monoclinic Ca4SiBi (C2/c); r2SCAN; site-projected magnetic moment of Bi: 0.03 μB
monoclinic CuBiKCl6 (C2); r2SCAN+rVV10; site-projected magnetic moment of Cu: 0.60 μB
TlCrSn2Cl8 (P-1); r2SCAN+U+rVV10; site-projected magnetic moment of Cr: 2.72 μB
monoclinic U2AcRb3Te6 (C2/m); r2SCAN+rVV10; site-projected magnetic moment of U: 2.85 μB
cubic PtNi4Zr (F-43m); r2SCAN; site-projected magnetic moment of Zr: -0.09 μB; site-projected magnetic moment of Ni: 0.38 μB; site-projected magnetic moment of Pt: 0.13 μB
orthorhombic Pd3Ni (Pnnm); r2SCAN; site-projected magnetic moment of Ni: 1.20 μB
cubic NpUAc2N6 (Fm-3m); r2SCAN; site-projected magnetic moment of U: -0.09 μB; site-projected magnetic moment of Np: 1.11 μB; site-projected magnetic moment of N: -0.04 μB
orthorhombic PuKRbO4 (Cmcm); r2SCAN+U; site-projected magnetic moment of Pu: 1.86 μB
monoclinic AmInBaO4 (P2_1/c); r2SCAN; site-projected magnetic moment of Am: 5.29 μB
rhombohedral CoRa2B6O12 (R-3); r2SCAN+U; site-projected magnetic moment of Co: 2.68 μB
PdH2S4O14 (P21/c); r2SCAN+rVV10; site-projected magnetic moment of Pd: 1.40 μB
monoclinic InMn2Tl2Se6 (C2/m); r2SCAN+rVV10; site-projected magnetic moment of Mn: 3.72 μB; site-projected magnetic moment of In: 0.04 μB
orthorhombic MnCu2O4 (Fddd); r2SCAN+U; site-projected magnetic moment of Cu: 0.35 μB; site-projected magnetic moment of Mn: 3.41 μB; site-projected magnetic moment of O: 0.05 μB
PbBi2NpO8 (Cmmm); r2SCAN; site-projected magnetic moment of Pb: 0.05 μB; site-projected magnetic moment of Np: 0.04 μB
tetragonal Au2RhNi (P4mm); r2SCAN; site-projected magnetic moment of Ni: 0.95 μB; site-projected magnetic moment of Rh: 0.92 μB
Li4MnTiO6 (C2); r2SCAN+U; site-projected magnetic moment of Mn: 2.61 μB